Simulation summary

Task: estimate the ωB97M-V/SMD//B3LYP-D4 result for the second transition state in the aqueous cleavage of the Al-O bond of Al(OH)2(H2O)-OAl(OH)2(H2O) (a cluster model of Al2O3) by acetic acid (3 further explicit waters, etchant at 1 mol/L, a path on which the metal first binds the new group; at this point: Al-O breaks).
Answer: Al-O Wiberg bond order (bond to the leaving group) 0.10